When rhombohedral Mg4Zn3O7 in R3m is calculated with MACE-MPA-0 (machine-learned potential), the VRH shear modulus G is 81.64 GPa, the Hill Young's modulus EH is 209.4 GPa, the elastic stiffness coefficient c11 is 293.1 GPa, the elastic stiffness coefficient c12 is 100.9 GPa, the elastic stiffness coefficient c13 is 87.61 GPa and the elastic stiffness coefficient c33 is 306.4 GPa. We ran PET-OMat-S (machine-learned potential) on cubic Sc3TiN4 in Pm-3m and found that its VRH shear modulus G is 164.7 GPa, its Hill Young's modulus EH is 389.3 GPa, its elastic stiffness coefficient c11 is 415.2 GPa, its elastic stiffness coefficient c12 is 98.63 GPa, its elastic stiffness coefficient c44 is 169.1 GPa and its Poisson's ratio (Hill) is 0.182. When rhombohedral BaMgSe2O8 in R-3 is calculated with r²SCAN, the VRH shear modulus G is 32.66 GPa, the Hill Young's modulus EH is 81.13 GPa, the elastic stiffness coefficient c11 is 113.5 GPa, the elastic stiffness coefficient c12 is 32.40 GPa, the elastic stiffness coefficient c13 is 34.32 GPa and the elastic stiffness coefficient c33 is 61.42 GPa. When monoclinic RuCo4Rh4 in Cm is calculated with MACE-MPA-0 (machine-learned potential), the VRH shear modulus G is 122.1 GPa, the Hill Young's modulus EH is 312.4 GPa, the frequency of the highest optical mode at Γ in the computed cell is 212.7 cm^-1, the formation energy referenced to the I4/mmm phases of RuRh8 and RuCo8 is 51.12 meV per atom, the Poisson's ratio (Hill) is 0.279 and the longitudinal sound velocity vl (polycrystalline) is 6.115 km s⁻¹. We ran GGA-PBEsol on rhombohedral ordered Sn0.8Ge0.2Te in R-3m and found that its VRH shear modulus G is 33.31 GPa, its Hill Young's modulus EH is 81.42 GPa, its elastic stiffness coefficient c11 is 90.72 GPa, its elastic stiffness coefficient c12 is 19.20 GPa, its elastic stiffness coefficient c13 is 36.16 GPa and its elastic stiffness coefficient c33 is 75.03 GPa. We ran MACE-MPA-0 (machine-learned potential) on B8C4Se3S in C2 and found that its VRH shear modulus G is 124.8 GPa, its Hill Young's modulus EH is 310.3 GPa, its frequency of the highest optical mode at Γ in the computed cell is 794.3 cm^-1, its formation energy referenced to the I-42d phases of B2CS and B2CSe is 5.612 meV per atom, its Poisson's ratio (Hill) is 0.243 and its longitudinal sound velocity vl (polycrystalline) is 9.375 km s⁻¹. When monoclinic Y2AlGaO6 in P21/c is calculated with MACE-MPA-0+D3(BJ) (machine-learned potential), the VRH shear modulus G is 100.1 GPa, the Hill Young's modulus EH is 256.0 GPa, the frequency of the highest optical mode at Γ in the computed cell is 691.5 cm^-1, the formation energy referenced to the Pnma phases of YGaO3 and YAlO3 is 3.712 meV per atom, the Poisson's ratio (Hill) is 0.278 and the longitudinal sound velocity vl (polycrystalline) is 7.540 km s⁻¹. When TaNb2Mo13 in P4/mmm is calculated with GGA-PBEsol, the VRH shear modulus G is 124.2 GPa, the Hill Young's modulus EH is 322.2 GPa, the frequency of the highest optical mode at Γ in the computed cell is 273.1 cm^-1, the formation energy referenced to the Pm-3m phases of Nb3Mo13 and Ta3Mo13 is -0.168 meV per atom, the Poisson's ratio (Hill) is 0.297 and the longitudinal sound velocity vl (polycrystalline) is 6.345 km s⁻¹. When cubic Ti4Nb4Mo4CoCu3 in P-43m is calculated with MACE-MPA-0 (machine-learned potential), the VRH shear modulus G is 53.97 GPa, the Hill Young's modulus EH is 146.9 GPa, the frequency of the highest optical mode at Γ in the computed cell is 249.4 cm^-1, the formation energy referenced to the F-43m phases of TiNbMoCo and TiNbMoCu is 7.318 meV per atom, the Poisson's ratio (Hill) is 0.361 and the longitudinal sound velocity vl (polycrystalline) is 5.553 km s⁻¹. When trigonal Zn2SnGeW2O12 in P-3 is calculated with GGA-PBEsol, the VRH shear modulus G is 89.91 GPa, the Hill Young's modulus EH is 234.6 GPa, the frequency of the highest optical mode at Γ in the computed cell is 840.7 cm^-1, the formation energy referenced to the P-31c phases of ZnSnWO6 and ZnGeWO6 is -0.102 meV per atom, the Poisson's ratio (Hill) is 0.305 and the longitudinal sound velocity vl (polycrystalline) is 6.478 km s⁻¹. We ran EAM (force field) on monoclinic PtPd6Ag2 in C2/m and found that its VRH shear modulus G is 46.86 GPa, its Hill Young's modulus EH is 128.3 GPa, its Poisson's ratio (Hill) is 0.369, its longitudinal sound velocity vl (polycrystalline) is 4.205 km s⁻¹, its shear sound speed (polycrystalline) is 1.914 km s⁻¹ and its ΘD (elastic) is 259.7 K. We ran SevenNet-0 (machine-learned potential) on In5P4Sb in Cm and found that its VRH shear modulus G is 21.26 GPa, its Hill Young's modulus EH is 55.63 GPa, its Poisson's ratio (Hill) is 0.308, its empirically predicted hardness HV is 3.211 GPa, its longitudinal sound velocity vl (polycrystalline) is 3.984 km s⁻¹ and its shear sound speed (polycrystalline) is 2.099 km s⁻¹.